crystal, symmetry, method, remark, energy difference ΔE with respect to the I-4 ordered configuration [meV per atom]
GaHg2CuS4, Ama2, HSE06, doubtful: it includes the strain energy of another functional's geometry, 11.63
stannite Cu2ZnGeS4, I-42m, PBEsol, -, 4.200
HgZnSn2Sb4, Fmm2, vdW-DF-cx, doubtful: it includes the strain energy of another functional's geometry, 5.236
PbCu2BeTe4, P1, HSE06, doubtful: it includes the strain energy of another functional's geometry, 11.64
ordered Cd2Se0.5S0.5Po, Aem2, r2SCAN+D3(BJ)+SOC, doubtful: it includes the strain energy of another functional's geometry, 0.258
Ag2CuNTe4, P-42c, HSE06, doubtful: it includes the strain energy of another functional's geometry, 7.461
AlCu2BS4, Fmm2, RPA@r2SCAN, -, 39.95
ordered Cd0.25Hg0.25Zn0.5S, Fmm2, PBEsol, -, 10.66
InGa2AlSb4, Aem2, HSE06, doubtful: it includes the strain energy of another functional's geometry, 2.445
Cd2SnSiAs4, Aem2, r2SCAN0, doubtful: it includes the strain energy of another functional's geometry, 27.97
AlGa2BiN4, Fmm2, HSE06, -, -7.011